Computed values

Au4Cu (C2/m), neutral point defect V_Cu, 30-atom cell, Au-rich / r²SCAN / formation energy: 0.45 eV